## UTi2 (#227)
SevenNet-0 (machine-learned potential) results
E_f: 0.16 eV/atom